Simulation summary

## Ta3Ga2 intermetallic (P4/mbm, #127), electrons as charge carriers
r2SCAN + spin-orbit coupling results
remark: The undoped crystal's own electrons and holes change the coefficient by 10 μV/K or more up to 10²¹ per cm³ at 300 K, up to 10²¹ at 600 K and up to 10²¹ at 900 K, and the second set's often at heavier doping and lower temperature too. Those values, of which some even have their sign reversed, hang on the overlap, and on giving electrons and holes the same relaxation time. HSE06 gives these bands no gap
Seebeck coefficient (1e+18 cm⁻³ doping, 300 K): 8 uV/K
Seebeck coefficient (1e+19 cm⁻³ doping, 300 K): 8 uV/K
Seebeck coefficient (1e+20 cm⁻³ doping, 300 K): 8 uV/K
Seebeck coefficient (1e+21 cm⁻³ doping, 300 K): 10 uV/K

## Ba2CaWO6 (I4/m)
r²SCAN results
pressure coefficient of the highest-frequency mode: 6.3 cm-1/GPa
mode Grüneisen parameter γ of the highest optical phonon: 0.94
minimum phonon Gruneisen parameter with a low-frequency cutoff of 50 cm-1: 0.35
volumetric elastic modulus: 124 GPa

## Sr3In(BO3)3 (R-3, #148), absolute temperature 600 K
r²SCAN results
phonon frequency below which 50% of the heat is carried: 52 cm-1
phonon frequency below which 90% of the heat is carried: 172 cm-1

## silver aluminum sulfide AgAlS2 (Pna21, #33)
r²SCAN results
√⟨u_a²⟩ of Ag at 298 K: 0.176 Å
√⟨u_b²⟩ of Ag at 298 K: 0.165 Å
298 K rms displacement ⟨u_c²⟩^(1/2) of silver atoms: 0.151 Å
√⟨u_a²⟩ of Al at 298 K: 0.102 Å
√⟨u_b²⟩ of Al at 298 K: 0.102 Å
298 K rms displacement ⟨u_c²⟩^(1/2) of aluminum atoms: 0.100 Å